First-principles data

crystal; case; theory; result
strontium and silicon co-doped zinc blende AlN, 16.7 at.% Sr and 16.7 at.% Si on the cation sublattice; zero stress, one Al32Sr8Si8N48 special quasirandom structure (SQS); r2SCAN+rVV10; "N effective coordination number 3.2; mean bond length of nitrogen atoms 1.874 angstrom"
layered hexagonal GaN co-doped with 8.33 cat% Ca and 8.33 cat% Ti, held flat; epitaxial constraint: wurtzite-phase (0001), biaxial strain -2%, single quasirandom configuration, Ga40Ca4Ti4N48; r2SCAN+rVV10; "N effective coordination number 3.0; mean bond length of nitrogen atoms 1.849 angstrom"
(Be, O)-codoped Al0.75Sc0.25N in the layered hexagonal structure (buckling fixed at zero, 2.08% cation and 2.08% anion substitution, respectively); zero stress, one Al35Sc12BeN47O special quasirandom structure (SQS); r2SCAN+rVV10; "N effective coordination number 4.5; mean bond length of nitrogen atoms 1.987 angstrom; O effective coordination number 4.0; mean bond length of oxygen atoms 2.037 angstrom"
strontium and zirconium co-doped zinc blende GaN, 12.5 at.% Sr and 12.5 at.% Zr on the cation sublattice; zero stress, one Ga36Sr6Zr6N48 special quasirandom structure (SQS); r2SCAN+rVV10; "N effective coordination number 3.6; mean bond length of nitrogen atoms 1.984 angstrom"
beryllium and zirconium co-doped zinc blende AlN, 16.7 at.% Be and 16.7 at.% Zr on the cation sublattice; zero stress, one Al32Be8Zr8N48 special quasirandom structure (SQS); r2SCAN+rVV10; "N effective coordination number 3.9; mean bond length of nitrogen atoms 1.906 angstrom"